Within r2SCAN ΔSCF on r2SCAN+rVV10 geometries, a Si atom (bonded to 3 H and N; one of 3 alike) of intact adsorbed trisilylamine on clean Si(100)-p(2×2) with buckled dimers (coverage = 0.85/nm2) (remark: its lab check passed, but had no case like this; at best metastable, as a reacted form is lower) is found to have a core-level Si 2p3/2 binding energy (from the vacuum level of the adsorbate-free surface, calibrated to one measured line) of 106.69 eV, a core-level Si 2p3/2 binding-energy shift (relative to the substrate's own line) of 2.45 eV, an initial-state part of the Si 2p3/2 shift (relative to the substrate's own line) of 1.11 eV and a final-state (screening) part of the Si 2p3/2 shift (relative to the substrate's own line) of 1.34 eV.